Calculations on an isolated sheet of W₃S₅Te (space group Cm, #8) (2L) with revPBE (remark: doubtful) yield a m_e* of 0.42 m₀.
Calculations on a neutral As vacancy (next to 1 Al and 3 Ga) in Ga2AlAs3 (space group Cm) (30-atom cell, from the pure elements) with PET-OMat-S (machine-learned potential) yield a defect formation enthalpy ΔH_f of 3.15 eV.
Calculations on a neutral Sb-on-In antisite (next to 1 P and 3 Sb) in In2PSb (space group P3m1) (36-atom cell, from the pure elements) with PET-OMat-S+D3(BJ) (machine-learned potential) yield a defect formation enthalpy ΔH_f of 1.15 eV.
With GGA-PBEsol, we obtain for Zr₂GaBi intermetallic (space group Amm2, #38) a cell volume per atom of 21.5 Å^3/atom.
With DFT-LDA, we obtain for the (001) copper surface (space group Fm3̄m, #225) (film 14.3 angstroms in thickness) a work function of 4.96 eV. When it is measured, the work function is 4.59 eV (fcc, single crystal, (001) face).
With PBE+D3(BJ), we obtain for the (110) alpha-calcium metal surface (film 9.8 angstroms in thickness) a surface formation energy of 0.67 J/m².
With GGA-PBE, we obtain for the (010) orthorhombic platinum monosilicide surface (space group Pnma, #62) (film 5.4 angstroms in thickness) a work function of 4.88 eV. In the lab, PtSi (Pnma) shows a work function of 5.4 eV (approximate mid-value of reported values).
With GGA-PBE, we obtain for the (110) thortveitite-type cadmium pyrovanadate surface (film 5.5 angstroms in thickness) a calculated VBM–CBM gap of 2.53 eV.
Calculations on the (010) surface plane of potassium palladium oxide K₂PdO₂ (space group Immm, #71) (film 5.3 angstroms in thickness) with GGA-PBEsol yield an ionisation energy of 1.57 eV.
Calculations on a Ce_Si center (site 2 of 2) in α-trisilicon tetranitride (1/12 substitution) with GGA-PBE yield a length of lattice vector a of 8.036 Å, a c lattice constant of 5.700 Å, a ⟨d⟩ from the doped site to its 4 NNs of 2.162 Å and a change in cell volume per atom of 6.378 %.
With r2SCAN meta-GGA, we obtain for the (101̄0) wurtzite cadmium(II) telluride surface (film 11.9 angstroms in thickness) a surface formation energy of 0.24 J/m².
With SevenNet-0 (machine-learned potential), we obtain for the hafnium zirconium titanium silicide HfZrTi₂Si₈ (space group Cm, #8) a cell volume per atom of 15.6 Å^3/atom.
With r²SCAN+rVV10, we obtain for the cobalt silicide Co₃Si (space group P6₃/mmc, #194) a cell volume per atom of 10.1 Å^3/atom.
Calculations on the (100) GaPSe₄ surface (space group I4̄, #82) (film 12.0 angstroms in thickness) with SCAN yield an electron affinity (EA) of 4.53 eV.
Calculations on SiTe2 (space group P-3m1) with LDA (VWN) yield a N(E) within ~0.2 eV of E_F of 0.488 states/eV per atom and an avg. Fermi velocity v_F of 5.565 10⁵ m/s.
With r2SCAN meta-GGA, we obtain for an isolated sheet of titanium gallium chloride TiGaCl₆ (space group R3, #146) (1-layer slab) a largest single-site spin moment (m_max) of 0.768 Bohr magnetons.
Calculations on a neutral Hᵢ center in ordered SnS₁.₅Se₀.₅ (space group P3m1, #156) (24-site supercell) with PBE+D3(BJ) yield a largest displacement magnitude among host-lattice atoms of 0.136 Å.
Calculations on an isolated sheet of WSSe (space group P3m1, #156) (4L) with r²SCAN+D3(BJ) (remark: doubtful) yield an ionisation energy of 3.48 eV.
Calculations on Zr2WMoAl12 (space group Pmmm) with EAM (force field) (remark: doubtful: it relaxed to a cell whose proportions differ from the given one's by over 8%) yield a cell volume per atom of 17.5 Å^3/atom.
With PET-OMat-S (machine-learned potential), we obtain for GeC₃ (space group P4̄m2, #115) a cell volume per atom of 8.7 Å^3/atom.
Calculations on a neutral V_Bi center (site 1 of 3) in BiSbTe₃ (space group P1, #1) (vs. pure elements, 30 atoms/cell) with PBE+D3(BJ) (remark: doubtful) yield a defect formation enthalpy ΔH_f of 1.87 eV.
With MACE-MPA-0 (machine-learned potential), we obtain for a neutral V_Cd center in ordered Cd₀.₅Zn₀.₅Te (space group P4̄m2, #115) (vs. pure elements, 32 atoms/cell) a defect formation enthalpy ΔH_f of 1.41 eV.
With PBE+D3, we obtain for the (112̄0) AlInPAs surface (space group P3m1, #156) (film 6.1 angstroms in thickness) an ionisation energy of 5.43 eV.
Calculations on a neutral V_Te center (site 3 of 5) in As₂Sb₂SeTe₅ (space group Cm, #8) (30-site supercell) with GGA-PBE yield a mean outward NN displacement Δr around the defect of -0.048 Å and a largest displacement magnitude among host-lattice atoms of 0.604 Å.
Calculations on SnGe₂S₂O₄ (space group P1, #1) with GGA-PBE yield a cell volume per atom of 18.7 Å^3/atom.
Calculations on ordered Ge₀.₅Sn₀.₅O₂ (space group P2₁, #4) with GGA-PBE (remark: doubtful) yield a length of lattice vector a of 5.231 Å and a length of lattice vector b of 4.926 Å.
With MACE-MPA-0 (machine-learned potential), we obtain for a C_P center in calcium cadmium phosphide CaCd₂P₂ (space group P3̄m1, #164) (1/12 substitution) a substitutional energy of 3.76 eV.
Calculations on thortveitite-type indium pyrosilicate with PBE+D3(BJ) yield a calculated widest band gap in the vicinity of the Fermi level of 2.776 eV and a calculated HOMO-LUMO energy gap ΔE_HL of 2.776 eV.
Calculations on the (112̄0) surface plane of CuZn intermetallic (space group R3̄m, #166) (film 5.2 angstroms in thickness) with MACE-MPA-0 (machine-learned potential) yield a surface formation energy of 1.10 J/m².
Calculations on the (112̄0) surface plane of cadmium mercury zinc sulfide Cd₂HgZn₂S₅ (space group R3m, #160) (film 8.0 angstroms in thickness) with r²SCAN+rVV10 (remark: doubtful: it includes the strain energy of another functional's geometry) yield a surface formation energy of 0.47 J/m².
With r2SCAN meta-GGA, we obtain for Ga₂In₂As₃Sb (space group Pm, #6) a length of lattice vector a of 6.940 Å, a length of lattice vector b of 4.216 Å and a c lattice constant of 7.402 Å.
With PBE+D3(BJ), we obtain for the indium gallium nitride InGa₅N₆ (space group P3m1, #156) a calculated widest band gap in the vicinity of the Fermi level of 0.965 eV and a calculated HOMO-LUMO energy gap ΔE_HL of 0.965 eV.